formula, system, method, remark, height above the adsorbate-free surface's top heavy atom [Å]
α-cristobalite SiO2(101) with 4.9 single silanols per nm², "Cl atom (in Cl3HW; bonded to W; Cl-W 2.27 Å) of the adsorbed product of the step O-WCl4* + AlHMe2 → O-WHCl3* + AlMe2Cl (earlier: WCl5 binds at O-H and loses Cl as HCl), coverage 0.61 per nm²", r2SCAN+rVV10, the product may have lower forms, 2.9
β-Si3N4(0001) termination carrying 6.0 NH2 + 6.0 NH per nm², "O atom (in a molecule with no bond to the surface; bonded to C and Hf; O-C 1.42 Å, O-Hf 1.91 Å) of intact adsorbed Hf(OtBu)4, 0.67 nm⁻² coverage", r2SCAN+rVV10, -, 5.7